* Ba3LaS4 in Cmmm, #65: r2SCAN+rVV10 bare plasma frequency ωpl 3.06 eV, rms electron group velocity at EF 6.32 ×10⁵ m/s, ρλ 33.3 ×10⁻¹⁶ Ω m², minimum plasma frequency 2.90 eV, ωp,max 3.15 eV, best-axis ρλ 31.1 ×10⁻¹⁶ Ω m²
* Y8NSe3S3 in R-3m, #166: r2SCAN bare plasma frequency ωpl 2.42 eV, rms electron group velocity at EF 4.17 ×10⁵ m/s, ρλ 37.3 ×10⁻¹⁶ Ω m², minimum plasma frequency 1.65 eV, ωp,max 2.72 eV, best-axis ρλ 29.5 ×10⁻¹⁶ Ω m²
* Sc4In in I4/m: r2SCAN bare plasma frequency ωpl 2.20 eV, rms electron group velocity at EF 2.47 ×10⁵ m/s, ρλ 26.5 ×10⁻¹⁶ Ω m², minimum plasma frequency 2.17 eV, ωp,max 2.25 eV, best-axis ρλ 26.3 ×10⁻¹⁶ Ω m²
* BaAuSn2 in Cmcm, #63: r2SCAN bare plasma frequency ωpl 3.91 eV, rms electron group velocity at EF 7.10 ×10⁵ m/s, ρλ 23.9 ×10⁻¹⁶ Ω m², minimum plasma frequency 2.28 eV, ωp,max 4.65 eV, best-axis ρλ 17.1 ×10⁻¹⁶ Ω m²
* Ni4Pt4Cu5 in I4/m, #87: r2SCAN bare plasma frequency ωpl 4.02 eV, rms electron group velocity at EF 3.20 ×10⁵ m/s, ρλ 14.1 ×10⁻¹⁶ Ω m², minimum plasma frequency 3.94 eV, ωp,max 4.05 eV, best-axis ρλ 13.5 ×10⁻¹⁶ Ω m²
* BaBr3 in P21/m, #11: r2SCAN+rVV10 bare plasma frequency ωpl 3.73 eV, rms electron group velocity at EF 12.5 ×10⁵ m/s, ρλ 43.9 ×10⁻¹⁶ Ω m², minimum plasma frequency 0.03 eV, ωp,max 6.46 eV, best-axis ρλ 14.6 ×10⁻¹⁶ Ω m²
* LaMg2Al2 in I4/mmm: r2SCAN bare plasma frequency ωpl 3.60 eV, rms electron group velocity at EF 6.16 ×10⁵ m/s, ρλ 25.2 ×10⁻¹⁶ Ω m², minimum plasma frequency 2.95 eV, ωp,max 3.88 eV, best-axis ρλ 23.6 ×10⁻¹⁶ Ω m²
* LuNi2SiH in Cmcm, #63: r2SCAN bare plasma frequency ωpl 4.01 eV, rms electron group velocity at EF 5.08 ×10⁵ m/s, ρλ 16.3 ×10⁻¹⁶ Ω m², minimum plasma frequency 2.97 eV, ωp,max 4.85 eV, best-axis ρλ 12.5 ×10⁻¹⁶ Ω m²
* Sm2Cu2In in P4/mbm, #127: r2SCAN bare plasma frequency ωpl 3.54 eV, rms electron group velocity at EF 3.75 ×10⁵ m/s, ρλ 15.8 ×10⁻¹⁶ Ω m², minimum plasma frequency 3.06 eV, ωp,max 4.35 eV, best-axis ρλ 11.5 ×10⁻¹⁶ Ω m²
* Ti6Zn2CN in Fm-3m, #225: r2SCAN bare plasma frequency ωpl 3.31 eV, rms electron group velocity at EF 3.04 ×10⁵ m/s, ρλ 14.2 ×10⁻¹⁶ Ω m², degree of spin polarization of the current -7 %
* TaNb2Pd in Cmmm, #65: r2SCAN bare plasma frequency ωpl 5.79 eV, rms electron group velocity at EF 5.24 ×10⁵ m/s, ρλ 8.30 ×10⁻¹⁶ Ω m², minimum plasma frequency 4.69 eV, ωp,max 6.95 eV, best-axis ρλ 5.67 ×10⁻¹⁶ Ω m²
* Ca2Ni3IrGa4 in P-4m2, #115: r2SCAN bare plasma frequency ωpl 4.19 eV, rms electron group velocity at EF 4.98 ×10⁵ m/s, ρλ 14.8 ×10⁻¹⁶ Ω m², minimum plasma frequency 3.53 eV, ωp,max 4.48 eV, best-axis ρλ 12.8 ×10⁻¹⁶ Ω m²
* TiCu4Zn3 in P4/mmm, #123: r2SCAN bare plasma frequency ωpl 4.41 eV, rms electron group velocity at EF 4.99 ×10⁵ m/s, ρλ 14.0 ×10⁻¹⁶ Ω m², minimum plasma frequency 3.91 eV, ωp,max 4.64 eV, best-axis ρλ 13.5 ×10⁻¹⁶ Ω m²
* MgPtGa4 in Cmcm, #63: r2SCAN bare plasma frequency ωpl 5.41 eV, rms electron group velocity at EF 8.56 ×10⁵ m/s, ρλ 15.2 ×10⁻¹⁶ Ω m², minimum plasma frequency 4.39 eV, ωp,max 6.38 eV, best-axis ρλ 11.5 ×10⁻¹⁶ Ω m²
* La4Ni2Sn5 in C2/m: r2SCAN bare plasma frequency ωpl 2.62 eV, rms electron group velocity at EF 3.55 ×10⁵ m/s, ρλ 27.0 ×10⁻¹⁶ Ω m², minimum plasma frequency 1.60 eV, ωp,max 3.04 eV, best-axis ρλ 20.3 ×10⁻¹⁶ Ω m²
* CuAuSb in F-43m, #216: r2SCAN bare plasma frequency ωpl 7.90 eV, rms electron group velocity at EF 11.4 ×10⁵ m/s, ρλ 9.09 ×10⁻¹⁶ Ω m²